| Compound | Symmetry | Case | Functional | Remark | Result |
|---|---|---|---|---|---|
| Be12Au | I4/mmm | neutral H at an interstitial site, 52-atom cell, Au-rich | DFT-PBEsol | - | defect formation energy 1.08 eV |
| ilmenite-type CaSnO3 | - | Na atom occupying a Ca lattice site, 1 in 8 | DFT-PBEsol | - | net spin moment of the cell 1 μB; largest spin moment on one atom 0.068 μB |
| Pb6SnSe4Te3 | Cm | neutral Pb vacancy (site 1 of 6), 42-atom cell | DFT (r2SCAN) | - | mean outward shift of the defect site's first shell of neighbours 0.054 Å; largest shift of a host atom 0.227 Å |
| IrNiSi4 | R-3m | Zn atom occupying a Si lattice site (4-fold site), 1 in 16 | DFT (r2SCAN) | - | density of states within about 0.4 eV of the Fermi level 0.246 states/eV per atom |
| Pt4Pd5Zn4(1 1 0) | I4/m | 13.7 Å film | hybrid DFT (HSE06) | - | calculated band gap 0.00 eV |
| WPt8(0 0 1) | I4/mmm | 5.8 Å film | optPBE-vdW | doubtful: it includes the strain energy of another functional's geometry | surface energy 2.19 J/m2 |
| ScHfGe4 | Amm2 | (010) surface, 3.8 Å film | PET-OMat-S (machine-learned potential) | - | surface energy 1.32 J/m2 |
| kotulskite (PdTe) | - | (10-10) face, 10.8 Å film | DFT (r2SCAN) | - | surface energy 0.46 J/m2 |
| Mn2FeNi2 | C2/m | - | DFT (r2SCAN) | doubtful: the cells may be in different spin or electronic states, so their differences needn't come from the stated change | net moment 1.71 μB/atom |
| FeCo5 | Cmmm | (010) surface, 21.0 Å film | hybrid DFT (HSE06) | - | net moment 2.06 μB/atom |
| Zn4NiP7 | P1 | far pair | hybrid DFT (HSE06) | doubtful: it includes the strain energy of another functional's geometry | interaction energy of the pair (negative for attraction) -1.434 eV |
| HfTiCu | I4mm | (110) surface, 8.6 Å film | AM05 | - | calculated band gap 0.00 eV |
| MgHg5SeTe5 | P1 | P atom occupying a Te lattice site (site 2 of 5), 1 in 15 | DFT-PBEsol | - | substitution energy 0.95 eV |
| ScTaRuFe(1 1 0) | F-43m | 6.6 Å film | DFT-PBEsol | - | work function 4.32 eV |
| AsSBr | P21/m | Zn substituting for As, 1 in 8 | DFT (LDA) | doubtful: it includes the strain energy of another functional's geometry | substitution energy -0.37 eV |
| LaGa2Si2 | P-3m1 | As atom occupying a Si lattice site, 1 in 18 | r²SCAN+SOC | - | density of states within about 0.4 eV of the Fermi level 0.355 states/eV per atom |
| TlNO2(10-10) | P3121 | 6.4 Å film | hybrid DFT (HSE06) | - | ionization energy 5.94 eV |
| LaY2Cu2Al7 | C2/m | neutral La on the Cu site, 36-atom cell | hybrid DFT (HSE06) | - | density of states within about 0.4 eV of the Fermi level 0.339 states/eV per atom |
| La2Pd2Cu | Immm | - | DFT (r2SCAN) | - | bulk modulus 83 GPa |
| BaSr2Ag3O6 | C2/m | - | hybrid DFT (HSE06) | - | density of states within about 0.4 eV of the Fermi level 0.123 states/eV per atom |
| LaAuSTe | Pbcm | I atom occupying a S lattice site, 1 in 8 | r²SCAN+D3(BJ) | - | substitution energy 1.52 eV |
| ZrReSe4 | C2/m | sheet, 1 layer | r²SCAN+rVV10 | - | energy of formation -0.76 eV/atom |
| InAl3P2As2 | R3m | (11-20) surface, 10.0 Å film | hybrid DFT (HSE06) | - | calculated band gap 1.58 eV |
| Sc3In2AlN6 | Amm2 | - | PBE0 | - | calculated widest gap near the Fermi level 2.676 eV; calculated gap between filled and empty levels 2.676 eV |